{"compound": "α-cristobalite SiO2(101) with a single-silanol density of 4.9 nm⁻²", "system": "reaction Zn-O-H* + AlMe3 → Zn-O-AlMe2* + CH4 (next cycle's ligand exchange; following O-H* + ZnMe2 → O-ZnMe* + CH4 and then O-ZnMe* + H2O → O-Zn(OH)* + CH4; the grafted Zn is bonded to one O and one OH of the surface), 1.63 nm² cell", "method": "r²SCAN+rVV10", "TS bond length of the new H-C bond [Å]": 1.50, "TS bond length of the new Al-O bond [Å]": 1.84, "saddle-point distance R(O···H) of the bond broken in the reaction [Å]": 1.18, "saddle-point distance R(Al···C) of the bond broken in the reaction [Å]": 2.12, "lower bound on the imaginary frequency of the transition state [cm-1]": 1111}